With HSE06, we obtain for a CaZnGa$_{3}$(100) slab [I4mm] (film thickness 8.3 Å) a work function φ of 4.01 eV.
Calculations on a ScZrTiAl(100) slab [P4/nmm] (film thickness 6.2 Å) with r2SCAN yield a work function φ of 3.58 eV.
With vdW-DF3-opt1, we obtain for a (001) film of TiRh (about 8 Å thick, with Ir for the outermost Rh) a work function φ of 4.66 eV.
With HSEsol, we obtain for the (010) surface of V11Cr [Cmmm] (18.8 Å film) a work function φ of 5.05 eV.
Calculations on a Rh$_{3}$Pt(100) slab [I4/mmm] (film thickness 3.8 Å) with vdW-DF-C09 yield a work function φ of 5.37 eV.
With HSE12s, we obtain for a MoB(100) slab [I4$_{1}$/amd] (film thickness 6.2 Å) a work function φ of 4.29 eV.
With r2SCAN, we obtain for a (101) slab of TaCu (thickness ≈ 10 Å, indexed as {221} in the underlying cubic cell) a work function φ of 4.56 eV.
With optB88-vdW, we obtain for a NbRu$_{5}$Si$_{4}$(110) slab [P4/mmm] (film thickness 4.1 Å) a work function φ of 4.97 eV.
Calculations on a ZrMoN$_{2}$(010) slab [Pnma] (film thickness 4.5 Å) with r2SCAN yield a work function φ of 3.72 eV.
Experimentally, Sn (phase not stated) has a work function of 4.42 eV (polycrystal, less well substantiated, contact potential difference). With HSE12, we obtain for a hcp Sn(0001) slab [P6$_{3}$/mmc] (film thickness 16.0 Å) a work function φ of 4.32 eV.
With PBEsol, we obtain for a B$_{3}$N$_{2}$P(100) slab [I$\bar{4}$m2] (film thickness 6.9 Å) a work function φ of 4.57 eV.
With r2SCAN, we obtain for a TiMo$_{8}$(100) slab [C2/m] (film thickness 18.0 Å) a work function φ of 3.98 eV.